Calculated properties

Compound; Symmetry; Case; Method; Remark; Result
monoclinic BaCa2La3Ge3Sn3; C2; -; GGA-PBEsol; -; "DOS within ~0.4 eV of EF 0.663 states/eV per atom; excess enthalpy over a mechanical mixture of Amm2 CaLaGeSn and Amm2 BaLaGeSn 11.94 meV per atom"
trigonal Sc6RuTe2; P31m; Te-site I (I_Te), 1 in 6; r2SCAN+SOC; -; DOS within ~0.4 eV of EF 0.872 states/eV per atom
Zr6N5O; C2/m; -; BEEF-vdW; -; DOS within ~0.4 eV of EF 0.362 states/eV per atom
orthorhombic Au13Cu3; Amm2; neutral missing Cu atom (v_Cu) (next to 10 Au and 2 Cu), 32-atom cell; HSE; -; DOS within ~0.4 eV of EF 0.228 states/eV per atom
Hf2Ta5C7; R-3m; W substituting for Ta (site 1 of 3), 5% W; SCAN+rVV10; -; DOS within ~0.4 eV of EF 0.268 states/eV per atom
monoclinic Sc4GeAsTe2; P2/m; neutral missing Sc atom (v_Sc) (next to 2 As, 1 Ge and 3 Te), 32-atom cell; LDA; -; DOS within ~0.4 eV of EF 0.256 states/eV per atom
Ta4GaTe4S4; F-43m; -; optB88-vdW; -; DOS within ~0.4 eV of EF 0.616 states/eV per atom
Y2HfN3; I4/mmm; -; r²SCAN; -; DOS within ~0.4 eV of EF 0.174 states/eV per atom
tetragonal MgRh4Zn2In; P4/mmm; -; r2SCAN+SOC; -; DOS within ~0.4 eV of EF 0.492 states/eV per atom
trigonal Ta3MoZn8; P3m1; Zn-site Ga (Ga_Zn) (site 1 of 4), 1 in 24; HSE; -; DOS within ~0.4 eV of EF 0.270 states/eV per atom
tetragonal AuAg15In4; P4/mmm; -; GGA-PBEsol; -; DOS within ~0.4 eV of EF 0.297 states/eV per atom
cubic Rb2NaHgF6; Fm-3m; F-site O (O_F), 1 in 24; HSE; doubtful: the cells may differ in a second way, such as a distortion that only some of them made, so their differences needn't come from the stated change; DOS within ~0.4 eV of EF 0.265 states/eV per atom
Fe2Pt3Cu; P4/mmm; -; GAM; -; "DOS within ~0.4 eV of EF 0.667 states/eV per atom; spin polarisation in the vicinity of the Fermi level -48.46 %; largest on-site spin moment 3.128 μ_B"
orthorhombic CaVO3; Pnma; Ca-site Bi (Bi_Ca), 1 in 8; HSE; -; "DOS within ~0.4 eV of EF 0.046 states/eV per atom; spin polarisation in the vicinity of the Fermi level 99.68 %; largest on-site spin moment 0.999 μ_B"
trigonal Nb2Mo2S3Se5; P3m1; -; TM; -; DOS within ~0.4 eV of EF 0.445 states/eV per atom
monoclinic Sn3GeSi12; Cm; -; r²SCAN; doubtful: the average over energy may be far from the value at the Fermi level itself, and can even change the other way; DOS within ~0.4 eV of EF 0.101 states/eV per atom
tetragonal Nb6NiCu; I4/mmm; neutral missing Ni atom (v_Ni), 32-atom cell; HSE; -; DOS within ~0.4 eV of EF 0.738 states/eV per atom
Ba4CaAl5Sn; P-6m2; neutral Ba vacancy (14-fold site), 33-atom cell; GGA-PBEsol; -; DOS within ~0.4 eV of EF 0.481 states/eV per atom
monoclinic MnRu2RhGa2; C2/m; -; GGA-PBEsol; not the ground state; "DOS within ~0.4 eV of EF 0.560 states/eV per atom; spin polarisation in the vicinity of the Fermi level 32.51 %; largest on-site spin moment 2.897 μ_B; excess enthalpy over a mechanical mixture of Cmmm MnRh3Ga2 and Cmmm MnRu3Ga2 -5.413 meV per atom"
Ba2AgCu; P-1; neutral C interstitial, 32-atom cell; HSE; -; DOS within ~0.4 eV of EF 0.589 states/eV per atom
trigonal Y6RuIn2; P31m; In-site Cd (Cd_In), 1 in 6; r2SCAN+SOC; -; DOS within ~0.4 eV of EF 1.130 states/eV per atom
orthorhombic Hf3Ti2C5; Immm; -; r²SCAN; -; DOS within ~0.4 eV of EF 0.135 states/eV per atom
orthorhombic Ta5Al3; Fmmm; Ta-site Sn (Sn_Ta) (14-fold site), 1 in 20; HSE03; -; DOS within ~0.4 eV of EF 0.375 states/eV per atom
tetragonal La5Ag3; P4/mmm; -; HSE; -; DOS within ~0.4 eV of EF 1.012 states/eV per atom